DFT results

We ran r²SCAN+rVV10 on a 5-atom titanium nucleus on the surface of monolayer MoS2 (lowest form found, unreacted with the surface) (remark: this method missed its lab check; the intact adatom is only metastable; rests on an intact structure that is metastable against reacting with the surface) and found that its average adatom–adatom binding energy per atom of the cluster, isolated-adatom reference (positive = attractive) is 1.11 eV and its E_(N−1) + E1 − EN (adsorbed clusters and isolated adatom) is 1.41 eV.
When Ta_2 on clean TaC(100) (lowest form found, unreacted with the surface) is calculated with r²SCAN+rVV10 (remark: this method missed its lab check; the intact adatom is only metastable), the average adatom–adatom binding energy per atom of the cluster, isolated-adatom reference (positive = attractive) is 0.93 eV and the E_(N−1) + E1 − EN (adsorbed clusters and isolated adatom) is 1.87 eV.
When a 5-atom titanium nucleus on the surface of monolayer WS2 (lowest form found, unreacted with the surface) is calculated with r²SCAN+rVV10 (remark: this method missed its lab check; the intact adatom is only metastable; rests on an intact structure that is metastable against reacting with the surface), the average adatom–adatom binding energy per atom of the cluster, isolated-adatom reference (positive = attractive) is 1.32 eV and the E_(N−1) + E1 − EN (adsorbed clusters and isolated adatom) is 1.66 eV.
When a 6-atom Sn cluster on monolayer MoTe2 (lowest form found, unreacted with the surface) is calculated with rev-vdW-DF2 (remark: the same calculation in r2SCAN+rVV10 missed its lab check), the average adatom–adatom binding energy per atom of the cluster, isolated-adatom reference (positive = attractive) is 1.60 eV, the E_(N−1) + E1 − EN (adsorbed clusters and isolated adatom) is 2.23 eV, the energy to split into supported clusters of 4 and 2 atoms is 2.41 eV and the energy to split into supported clusters of 3 and 3 atoms is 2.52 eV.